First-principles data

Within ωB97X-D3(BJ), the gas-phase addition of SiH2Cl2 to CrO2Cl2 to form CrO(SiH2ClO)Cl3 is found to have a Hirshfeld charge on the Cr in the product of 0.66 e and a Hirshfeld charge on the Si in the product of 0.42 e.